{"compound": "monoclinic Hf₇P₄", "space_group": "#12", "method": "optB88-vdW//rev-vdW-DF2", "remark": "not checked against measurements", "formation energy from the elements (from solid Hf and black phosphorus) [eV/atom]": -1.06}
{"compound": "triclinic I₅Nb", "space_group": "#2", "method": "r2SCAN+rVV10//rev-vdW-DF2", "remark": "not checked against measurements; has imaginary modes", "formation energy from the elements (from solid Nb and I₂ gas) [eV/atom]": -0.86}
{"compound": "cubic AlSc", "space_group": "#221", "method": "DFT (r2SCAN)", "formation energy from the elements [eV/atom]": -0.48}
{"compound": "tetragonal Cl₄OW", "space_group": "#79", "method": "r2SCAN+rVV10//rev-vdW-DF2", "remark": "not checked against measurements; has imaginary modes", "formation energy from the elements (from solid W and O₂ gas and Cl₂ gas) [eV/atom]": -1.44}
{"compound": "pyrite-type SiP2", "space_group": "Pa-3", "method": "rev-vdW-DF2", "remark": "not checked against measurements", "formation energy from the elements (from solid Si and black phosphorus) [eV/atom]": -0.15}
{"compound": "orthorhombic MoP₂", "space_group": "#36", "method": "optB88-vdW//rev-vdW-DF2", "remark": "not checked against measurements", "formation energy from the elements (from solid Mo and black phosphorus) [eV/atom]": -0.51}
{"compound": "orthorhombic P₃Ti₅", "space_group": "#62", "method": "r2SCAN+rVV10//rev-vdW-DF2", "remark": "not checked against measurements", "formation energy from the elements (from solid Ti and black phosphorus) [eV/atom]": -1.25}
{"compound": "rhombohedral Al₄C₃", "method": "rev-vdW-DF2", "remark": "not checked against measurements", "formation energy from the elements [eV/atom]": -0.18, "measured": "formation enthalpy = -209 kJ/mol (298 K)"}
{"compound": "orthorhombic Nb₂P", "space_group": "#51", "method": "optB88-vdW//rev-vdW-DF2", "remark": "not checked against measurements", "formation energy from the elements (from solid Nb and black phosphorus) [eV/atom]": -0.81}
{"compound": "orthorhombic NiSi", "space_group": "#62", "method": "r2SCAN+rVV10 on rescaled r2SCAN geometries", "formation energy from the elements [eV/atom]": -0.49, "measured": "formation enthalpy = -89.6 kJ/mol (298 K)"}
{"compound": "tetragonal B₂Ta₃", "space_group": "#127", "method": "r2SCAN+rVV10//rev-vdW-DF2", "remark": "not checked against measurements", "formation energy from the elements [eV/atom]": -0.76}
{"compound": "hexagonal NV", "space_group": "#187", "method": "PBEsol on r2SCAN geometries", "formation energy from the elements [eV/atom]": -1.38, "measured": "NV (face centred cubic, Fm-3m): formation enthalpy = -218 kJ/mol"}
{"compound": "cubic Al₁₀V", "space_group": "#227", "method": "rev-vdW-DF2", "formation energy from the elements [eV/atom]": -0.10}
{"compound": "B2 AlRu", "space_group": "#221", "method": "optB88-vdW//rev-vdW-DF2", "formation energy from the elements [eV/atom]": -0.65, "measured": "formation enthalpy = -120 kJ/mol"}
{"compound": "orthorhombic Si₂Ti", "space_group": "#70", "method": "RPBE on r2SCAN geometries", "formation energy from the elements [eV/atom]": -0.52, "measured": "formation enthalpy = -42.9 kcal/mol (298 K)"}
{"compound": "TaI4", "space_group": "P-1", "method": "rev-vdW-DF2", "remark": "not checked against measurements", "formation energy from the elements (from solid Ta and I₂ gas) [eV/atom]": -0.75}